DFT results

We ran PET-OMat-S (machine-learned potential) on PdCoRh2Sc4 [#166] and found that its atomic volume is 16.9 Å^3/atom. We ran HSE12s on a neutral Cl-on-Br antisite in Cs2RuCl2Br4 [I4/mmm] (36-atom cell) (remark: doubtful) and found that its calculated maximum gap around the Fermi energy is 1.946 eV and its calculated gap between the highest occupied and lowest unoccupied levels is 1.946 eV. We ran HSE06 on the (11-20) facet of Pd2LaMg [#166] (film 9.0 angstroms in thickness) and found that its calculated band gap is 0.00 eV. When a neutral Zr-on-Nb antisite in Zr2TiNbN4 [P-6m2] (72-atom cell, from the pure elements) is calculated with N12 (remark: doubtful: it includes the strain energy of another functional's geometry), the E_f is -1.18 eV. We ran r2SCAN on a substitutional Zr impurity at the vanadium site (site 1 of 2) in indium orthovanadate-I (substitution level 1/4) (remark: doubtful: it relaxed to a cell whose proportions differ from the given one's by over 8%) and found that its total magnetic moment per cell is 1 μ_B and its largest atomic spin magnetic moment is 0.454 μ_B. When the (110) facet of Ni4PtFeMn4 [#83] (film 18.8 angstroms in thickness) is calculated with HSE06, the density of states within about 0.2 eV of the Fermi energy is 0.191 states/eV per atom, the spin polarization near the Fermi level is 11.82 % and the largest atomic spin magnetic moment is 4.272 μ_B. When MnAs2F12 [P-1] is calculated with rVV10 (remark: without LO-TO splitting), the highest optical phonon frequency at Γ is 698 cm^-1. When the (110) surface of PbSn2S2Se [Cmc21] (17.0 Å film) is calculated with rev-vdW-DF2 (remark: doubtful: the cells may differ in a second way, such as a distortion that only some of them made, so their differences needn't come from the stated change), the conduction band minimum below the vacuum level is 3.73 eV. When the (110) facet of Au3RhHf2 [#99] (film 9.8 angstroms in thickness) is calculated with TM (remark: doubtful: it includes the strain energy of another functional's geometry), the surface energy per unit area is 1.77 J/m^2. When CdSe [P42/mnm] is calculated with GAM, the compression modulus is 35 GPa. When CdSe (P63mc) is measured, the bulk modulus is 53 GPa. We ran r2SCAN on a neutral La vacancy in LaYCu2 [P4/mmm] (32-atom cell) and found that its density of states within about 0.4 eV of the Fermi energy is 0.736 states/eV per atom. We ran r²SCAN-L on a substitutional Zn impurity at the Ge site in V6GeSb [#200] (substitution level 1/4) and found that its density of states within about 0.4 eV of the Fermi energy is 1.209 states/eV per atom. We ran rev-vdW-DF2 on the (11-20) facet of IrCuS2 [#166] (film 10.7 angstroms in thickness) and found that its conduction band minimum below the vacuum level is 5.11 eV. When the (110) surface of Cs2NaCrF6 [Fm-3m] (6.1 Å film) is calculated with r²SCAN+rVV10, the conduction band minimum below the vacuum level is 1.77 eV. We ran HISS on a thin (001)-oriented layer of Co2Mo (~8 Å thick ({0001} of the parent hexagonal lattice), outermost Co replaced by Ru) and found that its density of states within about 0.2 eV of the Fermi energy is 0.546 states/eV per atom. We ran PBEsol on a substitutional Hf impurity at the In site in damiaoite (In2Pt) (substitution level 1/16) and found that its density of states within about 0.4 eV of the Fermi energy is 0.453 states/eV per atom. When In substituting for Hg in Hg3AsS4Br [P63mc] (1 in 12) is calculated with PBEsol+D3(BJ) (remark: doubtful), the total magnetic moment per cell is 0.067 μ_B and the largest atomic spin magnetic moment is 0.018 μ_B. We ran PET-OMat-S (machine-learned potential) on Ni7Pt3 [#25] (remark: without LO-TO splitting) and found that its highest optical phonon frequency at Γ is 259 cm^-1. We ran HISS on CoLiCs2C6N6 [#225] and found that its calculated maximum gap around the Fermi energy is 7.718 eV and its calculated gap between the highest occupied and lowest unoccupied levels is 7.718 eV. When Au3LiNaKP2 [#160] is calculated with OFR2 (remark: doubtful: the cell and its end members may not have kept one structure), the ΔH_mix relative to KNa2Au3P2 (R-3m) and KLi2Au3P2 (R-3m) is 4.425 meV atom⁻¹. We ran PBEsol+D3(BJ) on the (11-20) facet of CaLi4Sb2 [#166] (film 9.3 angstroms in thickness) and found that its VBM depth below vacuum is 3.96 eV. We ran PBEsol on Li3TbBi2 [P-3m1] and found that its density of states within about 0.2 eV of the Fermi energy is 1.280 states/eV per atom, its spin polarization near the Fermi level is -93.78 % and its largest atomic spin magnetic moment is 5.796 μ_B. When Mn substituting for Fe in FeIr3 [Pm-3m] (1 in 8) is calculated with r²SCAN+rVV10, the density of states within about 0.4 eV of the Fermi energy is 0.893 states/eV per atom, the spin polarization near the Fermi level is 29.56 %, the total magnetic moment per cell is 28.04 μ_B and the largest atomic spin magnetic moment is 3.420 μ_B. We ran TM on a neutral H vacancy in LiH2SeI [Pmma] (40-atom cell, from the pure elements) (remark: doubtful: it includes the strain energy of another functional's geometry) and found that its E_f is 0.98 eV. When a neutral N-site vacancy (site 5 of 5) in V2Zr5C2N5 [#1] (supercell size: 28 atoms, reference: pure elements) is calculated with SevenNet-l3i5 (machine-learned potential), the E_f is 3.47 eV. We ran PBEsol on AlGaRhRuTa2 [#38] (remark: doubtful: it relaxed to a cell whose proportions differ from the given one's by over 8%) and found that its atomic volume is 14.9 Å^3/atom. When Ge substituting for Ta in Ta2Si [I4/mcm] (1 in 16) is calculated with PBEsol, the unit-cell edge length a is 6.156 angstrom, the cell parameter along the c axis is 4.997 angstrom, the average of the 15 shortest interatomic distances from the doping site is 3.009 angstrom and the change in average atomic volume is -0.243 %. We ran HSE06 on the (001) facet of NiBa2N2 [#139] (film 18.9 angstroms in thickness) and found that its surface energy per unit area is 0.51 J/m^2. When a substitutional Hg impurity at the Zn site in Zn2AgMgSe4 [#121] (substitution level 1/8) is calculated with r²SCAN+SOC, the density of states within about 0.4 eV of the Fermi energy is 0.514 states/eV per atom. We ran LDA on a substitutional Pb impurity at the Zn site in ZnTe (zinc telluride) [#181] (substitution level 1/12) (remark: doubtful: it includes the strain energy of another functional's geometry) and found that its substitution energy E_sub is 0.80 eV. When the (100) facet of InAu6Sc2 [#12] (film 8.7 angstroms in thickness) is calculated with r2SCAN, the density of states within about 0.2 eV of the Fermi energy is 0.372 states/eV per atom. When PbSnFe [#46] is calculated with r2SCAN (remark: doubtful), the ΔH_mix relative to FeSn2 (I4/mcm) and FePb2 (I4/mcm) is 27.43 meV atom⁻¹.